DFT results

According to DFT-HSE06, LaSc$_{4}$ (space group I4/m) (remark: doubtful: it includes the strain energy of another functional's geometry) has a formation energy of 0.13 eV/atom.
According to DFT-r2SCAN, CuAl2-type BFe$_{2}$ has a formation energy of -0.24 eV/atom. In the lab, BFe2 (I4/mcm) shows a formation enthalpy of -17 kcal/mol (298 K).
At the optPBE-vdW level, Ti3Mo2Pt (space group P4/mmm) shows a formation energy of -0.43 eV/atom.
According to DFT-r2SCAN, OTiY (space group P4/nmm) has a formation energy of -2.06 eV/atom.
At the rVV10 level, ordered VS$_{1.5}$Te$_{0.5}$ (space group P3m1) shows a formation energy of -0.78 eV/atom.
At the PET-OMat-S (machine-learned potential) level, ordered V$_{4}$Mo$_{0.5}$W$_{0.5}$Al (space group I4/mmm) shows a formation energy of -0.11 eV/atom.
At the SOGGA level, Ni$_{2}$RuW (space group I4/mmm) shows a formation energy of -0.03 eV/atom.
According to r2SCAN+SOC, RuYZn (space group P$\bar{6}$m2) has a formation energy of -0.29 eV/atom.
According to SCAN+rVV10, ordered K$_{0.5}$Na$_{0.5}$H$_{2}$N (space group Pm) (remark: doubtful: the cell isn't fully relaxed) has a formation energy of -0.43 eV/atom.
At the DFT-PBEsol level, Nb$_{3}$Pt$_{2}$V$_{3}$ (space group R32) shows a formation energy of -0.40 eV/atom.
According to MS0, HfN$_{2}$OTi (space group I4mm) has a formation energy of -2.22 eV/atom.
At the DFT-r2SCAN level, NTa$_{2}$Zr (space group P4/nmm) shows a formation energy of -0.95 eV/atom.
According to DFT-PBEsol, ZnCd2S3 (space group Cmc21) has a formation energy of -0.70 eV/atom.
At the DFT-PBEsol level, Co3PtGeSi3 (space group R3) shows a formation energy of -0.51 eV/atom.
At the TM level, La5Ga (space group Cmmm) (remark: doubtful: it includes the strain energy of another functional's geometry) shows a formation energy of -0.14 eV/atom.
According to DFT-r2SCAN, GePTl (space group P3m1) has a formation energy of 0.12 eV/atom.
According to DFT-r2SCAN, PtTi$_{2}$W (space group Fm$\bar{3}$m) has a formation energy of -0.57 eV/atom.
At the PET-OMAD-S (machine-learned potential) level, InLa$_{2}$Si (space group Amm2) shows a formation energy of -0.60 eV/atom.
At the SCAN+rVV10 level, CuNb$_{4}$Sn (space group I422) shows a formation energy of 0.00 eV/atom.
According to DFT-PBEsol, MoNb$_{4}$Ta$_{2}$W$_{5}$ (space group Cm) has a formation energy of -0.06 eV/atom.
At the DFT-HSE06 level, ordered Mg$_{0.25}$Cd$_{0.25}$Zn$_{0.5}$ (space group Cmmm) (remark: doubtful: it includes the strain energy of another functional's geometry) shows a formation energy of 0.03 eV/atom.
According to SevenNet-0 (machine-learned potential), LaMnPb (space group P4/nmm) (remark: not the ground state) has a formation energy of -0.20 eV/atom.
According to r2SCAN+rVV10+SOC, Al$_{4}$As$_{3}$In$_{2}$N$_{3}$ (space group P3m1) has a formation energy of -0.41 eV/atom.
At the PBEsol+SOC level, ordered In$_{0.25}$Al$_{0.75}$P$_{0.5}$Sb$_{0.5}$ (space group Cm) (remark: doubtful: it includes the strain energy of another functional's geometry) shows a formation energy of -0.21 eV/atom.
At the vdW-DF2 level, ε-Cu$_{3}$Sn (space group Pmmn) (remark: doubtful: it relaxed to a cell whose proportions differ from the given one's by over 8%) shows a formation energy of 0.11 eV/atom. When it is measured, the formation enthalpy is -32.8 kJ/mol, or -0.085 eV/atom (orthorhombic Cu3Ti type).
According to DFT-r2SCAN, ordered In$_{1.5}$Al$_{0.5}$NP (space group Cm) has a formation energy of -0.28 eV/atom.
At the OFR2 level, MgSnPBi (space group I212121) (remark: doubtful: it includes the strain energy of another functional's geometry) shows a formation energy of -0.14 eV/atom.
According to PET-MAD-S 1.6 (machine-learned potential), FLuSe (space group P4/nmm) has a formation energy of -3.05 eV/atom.
At the r2SCAN+rVV10 level, GaTaZr (space group P4/nmm) (remark: doubtful: it includes the strain energy of another functional's geometry) shows a formation energy of -0.47 eV/atom.
According to DFT-PBEsol, TiTaC2 (space group R3m) has a formation energy of -0.61 eV/atom.
According to RPA@r2SCAN, A15 PtTa$_{3}$ has a formation energy of -0.42 eV/atom.
At the DFT-PBEsol level, BrFOSn$_{2}$ (space group Cmme) shows a formation energy of -1.51 eV/atom.